Calculated properties

Task: estimate the SG4 result for Cu3In in Pm-3m.
Answer: density of electronic states g(E) within roughly 0.4 eV on either side of the Fermi level 0.293 states/eV per atom

Q: What does OFR2 give for AgCuCoSn in Pmmm?
A: The density of electronic states g(E) within roughly 0.4 eV on either side of the Fermi level is 0.702 states/eV per atom.

Task: estimate the HSE06 hybrid DFT result for Y6Ga2CN in P4/mmm (1/1 superlattice).
Answer: density of electronic states g(E) within roughly 0.4 eV on either side of the Fermi level 0.250 states/eV per atom

Task: estimate the r2SCAN meta-GGA result for LaScZr2P4 in P2/m (1/1 superlattice).
Answer: density of electronic states g(E) within roughly 0.4 eV on either side of the Fermi level 0.374 states/eV per atom

Q: What does r2SCAN+rVV10 give for Ir2PtNi in I-4m2?
A: The density of electronic states g(E) within roughly 0.4 eV on either side of the Fermi level is 1.080 states/eV per atom.

Task: estimate the r2SCAN meta-GGA result for TaWCo8Cu2 in P-4m2 (1/1 superlattice) (remark: doubtful: a missing or small moment may come from starting with too little spin, or none).
Answer: density of electronic states g(E) within roughly 0.4 eV on either side of the Fermi level 1.339 states/eV per atom

Q: What does GGA-PBEsol give for ordered Fe3Si0.5Ge0.5 in Pm-3 (1/1 superlattice)?
A: The density of electronic states g(E) within roughly 0.4 eV on either side of the Fermi level is 0.795 states/eV per atom, the spin polarisation in the vicinity of the Fermi level is -3.52 %, the largest on-site spin moment is 2.161 Bohr magnetons, the magnetocrystalline anisotropy K per atom (K > 0 for an easy axis) is 0.000 meV per atom, the magneto-crystalline anisotropy energy (MAE) per volume (positive values favour an easy axis) is 0.000 MJ/m³ and the local orbital moment on the most magnetic species is 0.047 Bohr magnetons.

Task: estimate the OFR2 result for LaNiCu2 in R3m.
Answer: density of electronic states g(E) within roughly 0.4 eV on either side of the Fermi level 0.602 states/eV per atom

Q: What does WC give for ZnAsP in R3m?
A: The density of electronic states g(E) within roughly 0.4 eV on either side of the Fermi level is 0.312 states/eV per atom.

Q: What does r2SCAN meta-GGA give for LaAlY2Ag4 in P4/mmm (1/1 superlattice)?
A: The density of electronic states g(E) within roughly 0.4 eV on either side of the Fermi level is 0.682 states/eV per atom.

Task: estimate the DFT-LDA result for NbMoWAl in P4/mmm (1/1 superlattice).
Answer: density of electronic states g(E) within roughly 0.4 eV on either side of the Fermi level 0.867 states/eV per atom

Q: What does N12 give for AgLaPt2Al2 in P-3m1?
A: The density of electronic states g(E) within roughly 0.4 eV on either side of the Fermi level is 0.510 states/eV per atom.

Task: estimate the OFR2 result for Nb2Co3Ge in P63/mmc.
Answer: density of electronic states g(E) within roughly 0.4 eV on either side of the Fermi level 1.182 states/eV per atom

Q: What does HSE12 give for Au2Al in Pnma?
A: The density of electronic states g(E) within roughly 0.4 eV on either side of the Fermi level is 0.171 states/eV per atom.

Task: estimate the HSE06 hybrid DFT result for ordered TaMo1.5W1.5 in Pmmn (2/2 superlattice).
Answer: density of electronic states g(E) within roughly 0.4 eV on either side of the Fermi level 0.348 states/eV per atom

Q: What does GGA-PBEsol give for TaAu3Zn2 in P4/mmm?
A: The density of electronic states g(E) within roughly 0.4 eV on either side of the Fermi level is 0.382 states/eV per atom.